Computed values

- PbF<sub>2</sub> [P4/nmm]: r²SCANh calculated E<sub>g</sub> 5.21 eV [experimental value: PbF2 (CaF2 type, Fm-3m): band gap = 5.0 eV (approximate)]
- RbSnAsSe3 [Cm]: HSE06 calculated E<sub>g</sub> 1.70 eV
- PtI<sub>2</sub> [I4<sub>1</sub>/a]: HSE06 calculated E<sub>g</sub> 1.97 eV
- CNI [R3m]: HSE06 calculated E<sub>g</sub> 5.55 eV
- Sn<sub>2</sub>PtMg [Fm-3m]: r²SCAN calculated E<sub>g</sub> 0.00 eV
- IrSnS [P2<sub>1</sub>/c]: PBEsol calculated E<sub>g</sub> 0.64 eV
- Na2NiC2 [P-3m1]: HSE06 calculated E<sub>g</sub> 0.44 eV
- cubic ScLiCs2I6 [No. 225]: G0W0 with spin-orbit coupling calculated E<sub>g</sub> 4.18 eV
- rock-salt AgCl [Fm-3m]: HSE06 calculated E<sub>g</sub> 2.41 eV [experimental value: band gap = 3.25 eV]
- Ca4YSbAs2 [I4/mcm]: PBE calculated E<sub>g</sub> 0.00 eV
- GaLiCs<sub>2</sub>P<sub>2</sub> [Ibam]: rev-vdW-DF2 calculated E<sub>g</sub> 1.31 eV
- Bi<sub>4</sub>Mg<sub>7</sub>Te [R-3m]: HSE06 calculated E<sub>g</sub> 0.38 eV
- Mo<sub>3</sub>RbO<sub>8</sub> [P-3m1]: HSE06 calculated E<sub>g</sub> 1.84 eV
- ZnCoSe2 [P-4m2]: r²SCAN calculated E<sub>g</sub> 1.07 eV
- Tl<sub>3</sub>NO<sub>3</sub>Br<sub>2</sub> [Amm2]: HSE06 calculated E<sub>g</sub> 2.47 eV
- InRh2I7 [Fdd2]: HSE06 calculated E<sub>g</sub> 0.69 eV
- orthorhombic Bi2ZnK4 [No. 20]: HSE06 calculated E<sub>g</sub> 0.98 eV
- Hf2RhIrBi2 [P-4m2]: HSE06 calculated E<sub>g</sub> 0.53 eV
- Li3Mn2(PO4)3 [Cc]: r²SCAN+U calculated E<sub>g</sub> 1.50 eV
- NbKS<sub>2</sub> [P6<sub>3</sub>/mmc]: HSE06+D3 calculated E<sub>g</sub> 1.37 eV
- ordered K<sub>2</sub>Cd<sub>0.5</sub>Zn<sub>0.5</sub>S<sub>2</sub> [Pccm]: HSE06 calculated E<sub>g</sub> 3.50 eV
- Hf4Nb2O13 [Ima2]: HSE06 calculated E<sub>g</sub> 3.63 eV
- AgTaWO6 [R3]: HSE06 calculated E<sub>g</sub> 3.17 eV
- Li2PtF6 [P42/mnm]: HSE06 calculated E<sub>g</sub> 4.82 eV
- BeMg<sub>2</sub>F<sub>6</sub> [P312]: r²SCAN0 calculated E<sub>g</sub> 11.55 eV
- ReAgO<sub>4</sub> [I4<sub>1</sub>/amd]: HSE06 calculated E<sub>g</sub> 4.30 eV
- Mg<sub>4</sub>CsP<sub>3</sub> [P4/mmm]: an optimally tuned hybrid with spin-orbit coupling calculated E<sub>g</sub> 2.42 eV
- Cu<sub>2</sub>MgCaAs<sub>2</sub> [R-3m]: HSE06 with spin-orbit coupling calculated E<sub>g</sub> 0.26 eV
- W<sub>4</sub>K<sub>2</sub>O<sub>13</sub> [P-1]: HSE06 calculated E<sub>g</sub> 3.26 eV
- Cs5Pt4Tl [I4mm]: r²SCAN calculated E<sub>g</sub> 0.00 eV
- Al<sub>3</sub>Tl<sub>2</sub>K<sub>2</sub>F<sub>13</sub> [P-1]: r²SCAN+rVV10 calculated E<sub>g</sub> 4.85 eV
- C<sub>3</sub>S<sub>2</sub>Cl<sub>4</sub> [P-1]: vdW-DF2 calculated E<sub>g</sub> 1.57 eV